With r²SCAN with independent particles and HSE06's gap, we obtain for copper aluminium ditelluride [No. 122] (gap: HSE06, wavelength: 1550, thickness: 500) a polarization anisotropy of the absorption onset of 0.08 eV, an absorption coefficient at 1550 nm of 0.00 per μm, a theoretical maximum solar cell efficiency for a film 500 nm thick of 12.4 % and a high-frequency dielectric constant ε$_∞$ in the independent-particle approximation of 7.91.

Calculations on Ba$_3$Si$_2$As$_4$ [No. 15] with r²SCAN with independent particles and HSE06's gap yield a polarization anisotropy of the absorption onset of 0.19 eV, a high-frequency dielectric constant ε$_∞$ in the independent-particle approximation of 8.70, a theoretical maximum solar cell efficiency for a film 500 nm thick of 23.5 % and an absorption coefficient at 589 nm of 10.53 per μm.

Calculations on Ca$_2$BiO$_6$As [No. 36] (gap: own, wavelength: 589, thickness: 500) with r²SCAN with independent particles and r²SCAN's gap yield a polarization anisotropy of the absorption onset of 0.87 eV, an absorption coefficient at 589 nm of 0.00 per μm, a theoretical maximum solar cell efficiency for a film 500 nm thick of 0.1 %, a high-frequency dielectric constant ε$_∞$ in the independent-particle approximation of 3.82 and a constringence of 24.8.

With r²SCAN+U with independent particles and r²SCAN+U's gap, we obtain for Fe$_2$O$_4$B warwickite [No. 14] a polarization anisotropy of the absorption onset of 0.11 eV, a high-frequency dielectric constant ε$_∞$ in the independent-particle approximation of 4.95, an absorption coefficient at 589 nm of 8.27 per μm and a theoretical maximum solar cell efficiency for a film 30 nm thick of 6.0 %.